Computed values

post-reaction complex for the gas-phase ligand metathesis Ga(C2H5)(CH3)2 + Zn(C2H5)2 → Ga(C2H5)2(CH3) + Zn(C2H5)(CH3), singlet spin state by PBE0-D3(BJ)//ωB97X-D3(BJ) (remark: not checked against measurements) → H − H(separated reactants) at 298 K -33.0 kJ mol⁻¹
reactant complex of the gas-phase abstraction Al(CH3CH(CH3)O)(CH3)2 + H → Al(CH3CH(CH2)O)(CH3)2 + H2, 2S+1 = 2 by PBE0-D3(BJ)//ωB97X-D3(BJ) (remark: not checked against measurements) → H − H(separated reactants) at 298 K -31.8 kJ mol⁻¹
entrance-channel complex of the gas-phase Ti(OH)2I2 + H2O → Ti(OH)3I + HI protolysis, singlet spin state by r2SCAN-D4//ωB97X-D3(BJ) (remark: not checked against measurements) → H − H(separated reactants) at 298 K -42.4 kJ mol⁻¹
entrance-channel complex of the gas-phase Ti(OH)F3 + H2O → Ti(OH)2F2 + HF protolysis, singlet spin state by PW6B95-D3(BJ)//ωB97X-D3(BJ) (remark: not checked against measurements) → H − H(separated reactants) at 298 K -40.3 kJ mol⁻¹